Ca5AsP7 [Cm] was studied in DFT (r2SCAN), where its computed E$_{gap}$ equals 1.37 eV.